Calculated properties

HSE06+D3 gives GeCl3 (space group R-3, no. 148) a lowest optical phonon at the zone centre (negative if imaginary) of 26.07 cm⁻¹.
HSE gives InGaNSb (space group P21/m) a calculated band gap of 0.00 eV.